cuprite (Cu2O), (H_i–Cl_O) defect complex, charge -2, atom: Cu with 1 H at 1.76 Å, 1 O at 2.04 Å and 4 Cu at 2.45 to 2.64 Å, 1.4 Å from the defect / HSE06 ΔSCF on r²SCAN geometries (remark: such values missed their lab check, which had only other elements) / binding-energy shift of the Cu 2p photoemission peak from its position in the defect-free material: -0.99 eV